Calculated properties

triclinic Ag3 Al5 Ga1 La3 Pd3 (P1, no. 1), mid pair by DFT-r2SCAN -> shortest distance between the two Ga atoms 4.544 Å
GaPb7S4Te4 (P1), middle pair by DFT-PBEsol -> shortest distance between the two Ga atoms 4.537 Å